- Co2Ni2SiGe in Pm: SCAN DOS within ~0.4 eV of EF 0.700 states/eV per atom
- PbGe in F-43m: PET-OMAD-S (machine-learned potential) average volume per atom 31.6 Å3/atom
- Hf2Zr2WC5 in R-3m: DFT (PBE) DOS within ~0.2 eV of EF 0.226 states/eV per atom
- In3P2As in Cm, biaxial ε∥ = -1%, (001) plane: GFN1-xTB (tight binding) average volume per atom 26.7 Å3/atom
- cinnabar-type CdTe: DFT-LDA incompressibility 23 GPa; vs measured: CdTe (F-43m): bulk modulus = 42.1 GPa
- MnFeBr6 in R3: r2SCAN meta-GGA net magnetic moment μ 0.12 μB per atom
- YN in P6_3/mmc, starting from the NiAs-type structure: PET-OMAD-S (machine-learned potential) energy relative to the rock-salt phase 366.6 meV per atom
- PtNi4Si10 in R-3m: revPBE DOS within ~0.4 eV of EF 0.299 states/eV per atom
- Ga2AlInO6 in R3, under 2 GPa: PET-MAD-S 1.6 (machine-learned potential) average volume per atom 9.9 Å3/atom
- TiTaGe2Si2 in C2: DFT (PBE) DOS within ~0.2 eV of EF 0.283 states/eV per atom
- IrNiGeSi in P2_1/m: r2SCAN meta-GGA (remark: doubtful: it includes the strain energy of another functional's geometry) heat of formation -0.48 eV per atom
- CrNbCSi in R3m: DFT (PBEsol) a 2.969 Å, cell parameter along the c axis 19.16 Å, density 6.300 g/cm3, avg. NN distance rNN 2.163 Å, minimum first-shell distance around C 1.944 Å, maximum first-shell bond length around carbon 2.167 Å